Computed values

- ScAg4 [I4/m], r2SCAN structure: PBEsol + Boltzmann transport with a constant relaxation time (remark: the same calculation in r2SCAN missed its lab check on Hall coefficients for a constant mean free path; a component's sign depends on the scattering that is assumed) ordinary low-field Hall coefficient RH for B ∥ a at 295 K (negative for electrons) 0.458 ×10⁻¹⁰ m³/C, low-field ordinary Hall coefficient RH at 295 K for B ∥ c -0.975 ×10⁻¹⁰ m³/C, orientation-averaged normal Hall coefficient at 295 K (low field, negative for n-type conduction) -0.020 ×10⁻¹⁰ m³/C
- Ni3Sn4 [C2/m], r2SCAN structure, axes b < c < a: r2SCAN + Boltzmann transport with a constant relaxation time (remark: this method missed its lab check on Hall coefficients for a constant mean free path; so anisotropic that a polycrystal's value can lie far from the mean) orientation-averaged normal Hall coefficient at 295 K (low field, negative for n-type conduction) 3.04 ×10⁻¹⁰ m³/C
- C15 SrPd2, cell and coordinates from the r²SCAN meta-GGA: r2SCAN + Boltzmann transport with a constant relaxation time (remark: this method missed its lab check on Hall coefficients for a constant mean free path; the mean Hall coefficient's sign depends on the scattering that is assumed) initial slope dρ_H/dB of the ordinary Hall resistivity at 295 K (negative if electron-like) 0.351 ×10⁻¹⁰ m³/C
- orthorhombic YAu3 [#59], geometry optimized at the r²SCAN level, axis convention a < c < b: PBEsol + Boltzmann transport with a constant mean free path (remark: the same calculation in r2SCAN missed its lab check; the mean Hall coefficient's sign depends on the scattering that is assumed) ordinary low-field Hall coefficient RH for B ∥ a at 295 K (negative for electrons) -0.680 ×10⁻¹⁰ m³/C, ordinary low-field Hall coefficient RH for B ∥ b at 295 K (negative for electrons) 0.481 ×10⁻¹⁰ m³/C, low-field ordinary Hall coefficient RH at 295 K for B ∥ c 3.06 ×10⁻¹⁰ m³/C, orientation-averaged normal Hall coefficient at 295 K (low field, negative for n-type conduction) 0.953 ×10⁻¹⁰ m³/C
- cubic NiHg4 [#229], cell and coordinates from the r²SCAN meta-GGA: r2SCAN + SOC + Boltzmann transport with a constant relaxation time (remark: the same calculation in r2SCAN missed its lab check on Hall coefficients for a constant mean free path) initial slope dρ_H/dB of the ordinary Hall resistivity at 295 K (negative if electron-like) 4.77 ×10⁻¹⁰ m³/C
- orthorhombic Rb5Cd2Tl11 [#38], geometry optimized at the r²SCAN level, axis convention a < c < b: HSE06 + Boltzmann transport with a constant relaxation time (remark: the same calculation in r2SCAN missed its lab check on Hall coefficients for a constant mean free path; it may really have a gap in this method; may not be converged; so anisotropic that a polycrystal's value can lie far from the mean; numerically unsure, as it hardly conducts in one direction) ordinary low-field Hall coefficient RH for B ∥ a at 295 K (negative for electrons) 80.9 ×10⁻¹⁰ m³/C, ordinary low-field Hall coefficient RH for B ∥ b at 295 K (negative for electrons) 37.4 ×10⁻¹⁰ m³/C, low-field ordinary Hall coefficient RH at 295 K for B ∥ c 45.1 ×10⁻¹⁰ m³/C, orientation-averaged normal Hall coefficient at 295 K (low field, negative for n-type conduction) 54.5 ×10⁻¹⁰ m³/C
- L12 Mg3In: PBEsol + Boltzmann transport with electron-phonon scattering (remark: the same calculation in r2SCAN missed its lab check on Hall coefficients for a constant mean free path; may not be converged; the functionals disagree on the Hall coefficient's sign) initial slope dρ_H/dB of the ordinary Hall resistivity at 295 K (negative if electron-like) 0.021 ×10⁻¹⁰ m³/C
- orthorhombic Zr2Ni3Si4 [#64], geometry optimized at the r²SCAN level, axis convention a < c < b: HSE06 + Boltzmann transport with a constant mean free path (remark: the same calculation in r2SCAN missed its lab check; a component's sign depends on the scattering that is assumed; so anisotropic that a polycrystal's value can lie far from the mean) ordinary low-field Hall coefficient RH for B ∥ a at 295 K (negative for electrons) 9.72 ×10⁻¹⁰ m³/C, ordinary low-field Hall coefficient RH for B ∥ b at 295 K (negative for electrons) 2.20 ×10⁻¹⁰ m³/C, low-field ordinary Hall coefficient RH at 295 K for B ∥ c -0.141 ×10⁻¹⁰ m³/C, orientation-averaged normal Hall coefficient at 295 K (low field, negative for n-type conduction) 3.92 ×10⁻¹⁰ m³/C
- YAuSn [P63mc], r2SCAN structure: LAK + Boltzmann transport with a constant relaxation time (remark: the same calculation in r2SCAN missed its lab check on Hall coefficients for a constant mean free path; the mean Hall coefficient's sign depends on the scattering that is assumed) ordinary low-field Hall coefficient RH for B ∥ a at 295 K (negative for electrons) 149 ×10⁻¹⁰ m³/C, low-field ordinary Hall coefficient RH at 295 K for B ∥ c 225 ×10⁻¹⁰ m³/C, orientation-averaged normal Hall coefficient at 295 K (low field, negative for n-type conduction) 174 ×10⁻¹⁰ m³/C
- Sc2Pt [Pnma], r2SCAN structure, axes b < a < c: r2SCAN + Boltzmann transport with a constant relaxation time (remark: this method missed its lab check on Hall coefficients for a constant mean free path; so anisotropic that a polycrystal's value can lie far from the mean) ordinary low-field Hall coefficient RH for B ∥ a at 295 K (negative for electrons) -5.27 ×10⁻¹⁰ m³/C, ordinary low-field Hall coefficient RH for B ∥ b at 295 K (negative for electrons) 5.90 ×10⁻¹⁰ m³/C, low-field ordinary Hall coefficient RH at 295 K for B ∥ c 0.716 ×10⁻¹⁰ m³/C, orientation-averaged normal Hall coefficient at 295 K (low field, negative for n-type conduction) 0.449 ×10⁻¹⁰ m³/C
- 9R Li: PBEsol + Boltzmann transport with electron-phonon scattering (remark: the same calculation in r2SCAN missed its lab check on Hall coefficients for a constant mean free path) ordinary low-field Hall coefficient RH for B ∥ a at 295 K (negative for electrons) -1.29 ×10⁻¹⁰ m³/C, low-field ordinary Hall coefficient RH at 295 K for B ∥ c -1.09 ×10⁻¹⁰ m³/C, orientation-averaged normal Hall coefficient at 295 K (low field, negative for n-type conduction) -1.22 ×10⁻¹⁰ m³/C, phonon-limited μH at 295 K (from directional averages) 12 cm²/Vs
- Cu3P [P63cm], r2SCAN structure: HSE06 + Boltzmann transport with a constant relaxation time (remark: the same calculation in r2SCAN missed its lab check on Hall coefficients for a constant mean free path; a component's sign depends on the scattering that is assumed) ordinary low-field Hall coefficient RH for B ∥ a at 295 K (negative for electrons) -18.4 ×10⁻¹⁰ m³/C, low-field ordinary Hall coefficient RH at 295 K for B ∥ c 80.8 ×10⁻¹⁰ m³/C, orientation-averaged normal Hall coefficient at 295 K (low field, negative for n-type conduction) 14.7 ×10⁻¹⁰ m³/C
- orthorhombic HfPdSi [#62], r2SCAN cell and atomic positions, with c > a > b: r2SCAN + Boltzmann transport with a constant mean free path (remark: this method missed its lab check; its Fermi surface is small, so slight doping could change this greatly; the mean Hall coefficient's sign depends on the scattering that is assumed; the bands' parts of the mean Hall coefficient nearly cancel, so unequal scattering could change even its sign) ordinary low-field Hall coefficient RH for B ∥ a at 295 K (negative for electrons) -81.6 ×10⁻¹⁰ m³/C, ordinary low-field Hall coefficient RH for B ∥ b at 295 K (negative for electrons) 94.0 ×10⁻¹⁰ m³/C, low-field ordinary Hall coefficient RH at 295 K for B ∥ c 57.1 ×10⁻¹⁰ m³/C, orientation-averaged normal Hall coefficient at 295 K (low field, negative for n-type conduction) 23.2 ×10⁻¹⁰ m³/C
- cubic Sc3GaC [#221]: r2SCAN + Boltzmann transport with electron-phonon scattering (remark: this method missed its lab check on Hall coefficients for a constant mean free path; its Fermi surface is small, so slight doping could change this greatly) initial slope dρ_H/dB of the ordinary Hall resistivity at 295 K (negative if electron-like) -107 ×10⁻¹⁰ m³/C, Hall mobility limited by electron-phonon scattering at T = 295 K 260 cm²/Vs
- orthorhombic La2Zn5Pb [#63], geometry optimized at the r²SCAN level, axis convention a < c < b: r2SCAN + Boltzmann transport with a constant relaxation time (remark: this method missed its lab check on Hall coefficients for a constant mean free path; a component's sign depends on the scattering that is assumed; so anisotropic that a polycrystal's value can lie far from the mean) ordinary low-field Hall coefficient RH for B ∥ a at 295 K (negative for electrons) -9.03 ×10⁻¹⁰ m³/C, ordinary low-field Hall coefficient RH for B ∥ b at 295 K (negative for electrons) 0.077 ×10⁻¹⁰ m³/C, low-field ordinary Hall coefficient RH at 295 K for B ∥ c 6.25 ×10⁻¹⁰ m³/C, orientation-averaged normal Hall coefficient at 295 K (low field, negative for n-type conduction) -0.901 ×10⁻¹⁰ m³/C
- C14 MoBe2, cell and coordinates from the r²SCAN meta-GGA: LAK + Boltzmann transport with a constant mean free path (remark: the same calculation in r2SCAN missed its lab check; the mean Hall coefficient's sign depends on the scattering that is assumed) ordinary low-field Hall coefficient RH for B ∥ a at 295 K (negative for electrons) 1.69 ×10⁻¹⁰ m³/C, low-field ordinary Hall coefficient RH at 295 K for B ∥ c 4.15 ×10⁻¹⁰ m³/C, orientation-averaged normal Hall coefficient at 295 K (low field, negative for n-type conduction) 2.51 ×10⁻¹⁰ m³/C
- trigonal Li7Pb2 [#164], cell and coordinates from the r²SCAN meta-GGA: r2SCAN + SOC + Boltzmann transport with a constant relaxation time (remark: the same calculation in r2SCAN missed its lab check on Hall coefficients for a constant mean free path; so anisotropic that a polycrystal's value can lie far from the mean) ordinary low-field Hall coefficient RH for B ∥ a at 295 K (negative for electrons) 2.71 ×10⁻¹⁰ m³/C, low-field ordinary Hall coefficient RH at 295 K for B ∥ c 9.15 ×10⁻¹⁰ m³/C, orientation-averaged normal Hall coefficient at 295 K (low field, negative for n-type conduction) 4.86 ×10⁻¹⁰ m³/C
- B2 ScAg [Pm-3m], r2SCAN structure: r2SCAN + SOC + Boltzmann transport with a constant relaxation time (remark: the same calculation in r2SCAN missed its lab check on Hall coefficients for a constant mean free path) initial slope dρ_H/dB of the ordinary Hall resistivity at 295 K (negative if electron-like) 0.445 ×10⁻¹⁰ m³/C
- LiPd2Tl [I4/mmm], r2SCAN structure: r2SCAN + SOC + Boltzmann transport with a constant mean free path (remark: the same calculation in r2SCAN missed its lab check; the mean Hall coefficient's sign depends on the scattering that is assumed; so anisotropic that a polycrystal's value can lie far from the mean) ordinary low-field Hall coefficient RH for B ∥ a at 295 K (negative for electrons) -0.867 ×10⁻¹⁰ m³/C, low-field ordinary Hall coefficient RH at 295 K for B ∥ c 2.02 ×10⁻¹⁰ m³/C, orientation-averaged normal Hall coefficient at 295 K (low field, negative for n-type conduction) 0.095 ×10⁻¹⁰ m³/C
- C15 CaPt2, cell and coordinates from the r²SCAN meta-GGA: LAK + Boltzmann transport with a constant relaxation time (remark: the same calculation in r2SCAN missed its lab check on Hall coefficients for a constant mean free path; the mean Hall coefficient's sign depends on the scattering that is assumed) initial slope dρ_H/dB of the ordinary Hall resistivity at 295 K (negative if electron-like) 1.76 ×10⁻¹⁰ m³/C
- tetragonal LiGe [#141], cell and coordinates from the r²SCAN meta-GGA: HSE06 + Boltzmann transport with a constant mean free path (remark: the same calculation in r2SCAN missed its lab check) ordinary low-field Hall coefficient RH for B ∥ a at 295 K (negative for electrons) 7.05 ×10⁻¹⁰ m³/C, low-field ordinary Hall coefficient RH at 295 K for B ∥ c 1.39 ×10⁻¹⁰ m³/C, orientation-averaged normal Hall coefficient at 295 K (low field, negative for n-type conduction) 5.16 ×10⁻¹⁰ m³/C
- orthorhombic NbReSi [#46], r2SCAN cell and atomic positions, with b > a > c: LAK + Boltzmann transport with a constant relaxation time (remark: the same calculation in r2SCAN missed its lab check on Hall coefficients for a constant mean free path; the mean Hall coefficient's sign depends on the scattering that is assumed) ordinary low-field Hall coefficient RH for B ∥ a at 295 K (negative for electrons) 13.4 ×10⁻¹⁰ m³/C, ordinary low-field Hall coefficient RH for B ∥ b at 295 K (negative for electrons) -15.4 ×10⁻¹⁰ m³/C, low-field ordinary Hall coefficient RH at 295 K for B ∥ c -1.55 ×10⁻¹⁰ m³/C, orientation-averaged normal Hall coefficient at 295 K (low field, negative for n-type conduction) -1.16 ×10⁻¹⁰ m³/C
- rhodplumsite (Rh3Pb2S2), cell and coordinates from the r²SCAN meta-GGA: HSE06 + Boltzmann transport with a constant mean free path (remark: the same calculation in r2SCAN missed its lab check) ordinary low-field Hall coefficient RH for B ∥ a at 295 K (negative for electrons) -1.72 ×10⁻¹⁰ m³/C, low-field ordinary Hall coefficient RH at 295 K for B ∥ c -2.76 ×10⁻¹⁰ m³/C, orientation-averaged normal Hall coefficient at 295 K (low field, negative for n-type conduction) -2.07 ×10⁻¹⁰ m³/C
- hexagonal SrGa2 [#191], cell and coordinates from the r²SCAN meta-GGA: r2SCAN + Boltzmann transport with a constant mean free path (remark: this method missed its lab check; the mean Hall coefficient's sign depends on the scattering that is assumed; the bands' parts of the mean Hall coefficient nearly cancel, so unequal scattering could change even its sign; so anisotropic that a polycrystal's value can lie far from the mean) ordinary low-field Hall coefficient RH for B ∥ a at 295 K (negative for electrons) -5.16 ×10⁻¹⁰ m³/C, low-field ordinary Hall coefficient RH at 295 K for B ∥ c 10.5 ×10⁻¹⁰ m³/C, orientation-averaged normal Hall coefficient at 295 K (low field, negative for n-type conduction) 0.064 ×10⁻¹⁰ m³/C
- rhombohedral TlS [#166], cell and coordinates from the r²SCAN meta-GGA: r2SCAN + Boltzmann transport with a constant mean free path (remark: this method missed its lab check; without dispersion, so weakly bound layers or chains may lie too far apart; its Fermi surface is small, so slight doping could change this greatly; it has a gap, or nearly one, in some functional, so may be no metal; so anisotropic that a polycrystal's value can lie far from the mean) ordinary low-field Hall coefficient RH for B ∥ a at 295 K (negative for electrons) -119 ×10⁻¹⁰ m³/C, low-field ordinary Hall coefficient RH at 295 K for B ∥ c -418 ×10⁻¹⁰ m³/C, orientation-averaged normal Hall coefficient at 295 K (low field, negative for n-type conduction) -219 ×10⁻¹⁰ m³/C
- monoclinic La5Ru2 [#15], r2SCAN-relaxed structure, b < c < a: LAK + Boltzmann transport with a constant mean free path (remark: the same calculation in r2SCAN missed its lab check) orientation-averaged normal Hall coefficient at 295 K (low field, negative for n-type conduction) 0.985 ×10⁻¹⁰ m³/C
- hexagonal Lu6MoSb2 [#189], cell and coordinates from the r²SCAN meta-GGA: PBEsol + Boltzmann transport with a constant mean free path (remark: the same calculation in r2SCAN missed its lab check; without dispersion, so weakly bound layers or chains may lie too far apart; a component's sign depends on the scattering that is assumed; so anisotropic that a polycrystal's value can lie far from the mean) ordinary low-field Hall coefficient RH for B ∥ a at 295 K (negative for electrons) -32.3 ×10⁻¹⁰ m³/C, low-field ordinary Hall coefficient RH at 295 K for B ∥ c 32.3 ×10⁻¹⁰ m³/C, orientation-averaged normal Hall coefficient at 295 K (low field, negative for n-type conduction) -10.8 ×10⁻¹⁰ m³/C
- hexagonal Hf5ZnSb3 [#193], cell and coordinates from the r²SCAN meta-GGA: r2SCAN + SOC + Boltzmann transport with a constant mean free path (remark: the same calculation in r2SCAN missed its lab check) ordinary low-field Hall coefficient RH for B ∥ a at 295 K (negative for electrons) 10.6 ×10⁻¹⁰ m³/C, low-field ordinary Hall coefficient RH at 295 K for B ∥ c -16.4 ×10⁻¹⁰ m³/C, orientation-averaged normal Hall coefficient at 295 K (low field, negative for n-type conduction) 1.58 ×10⁻¹⁰ m³/C
- MAX-phase Zr2InN, cell and coordinates from the r²SCAN meta-GGA: LAK + Boltzmann transport with a constant mean free path (remark: the same calculation in r2SCAN missed its lab check) ordinary low-field Hall coefficient RH for B ∥ a at 295 K (negative for electrons) -1.60 ×10⁻¹⁰ m³/C, low-field ordinary Hall coefficient RH at 295 K for B ∥ c -4.17 ×10⁻¹⁰ m³/C, orientation-averaged normal Hall coefficient at 295 K (low field, negative for n-type conduction) -2.46 ×10⁻¹⁰ m³/C
- tetragonal LaOs2Si2 [#139], cell and coordinates from the r²SCAN meta-GGA: HSE06 + Boltzmann transport with a constant relaxation time (remark: the same calculation in r2SCAN missed its lab check on Hall coefficients for a constant mean free path; so anisotropic that a polycrystal's value can lie far from the mean) ordinary low-field Hall coefficient RH for B ∥ a at 295 K (negative for electrons) 4.36 ×10⁻¹⁰ m³/C, low-field ordinary Hall coefficient RH at 295 K for B ∥ c 2.94 ×10⁻¹⁰ m³/C, orientation-averaged normal Hall coefficient at 295 K (low field, negative for n-type conduction) 3.88 ×10⁻¹⁰ m³/C
- tetragonal HfSb2 [#129], cell and coordinates from the r²SCAN meta-GGA: HSE06 + Boltzmann transport with a constant mean free path (remark: the same calculation in r2SCAN missed its lab check; may not be converged; so anisotropic that a polycrystal's value can lie far from the mean) ordinary low-field Hall coefficient RH for B ∥ a at 295 K (negative for electrons) 4.68 ×10⁻¹⁰ m³/C, low-field ordinary Hall coefficient RH at 295 K for B ∥ c 2.65 ×10⁻¹⁰ m³/C, orientation-averaged normal Hall coefficient at 295 K (low field, negative for n-type conduction) 4.00 ×10⁻¹⁰ m³/C
- cubic Mg4Ir7As6 [#229], cell and coordinates from the r²SCAN meta-GGA: HSE06 + Boltzmann transport with a constant mean free path (remark: the same calculation in r2SCAN missed its lab check) initial slope dρ_H/dB of the ordinary Hall resistivity at 295 K (negative if electron-like) 6.42 ×10⁻¹⁰ m³/C